Computed values

Compound & Space group & Functional & Magnetic moment [Bohr magnetons per atom] \\
\hline
Mg2CdTeO6 & R3 & r2SCAN & 0.0 \\